First-principles data

Q: What does r²SCAN give for Mg₈O₇N (space group Fmmm, No. 69) (close dopant pair)?
A: The d_min(N–N) is 2.858 Å.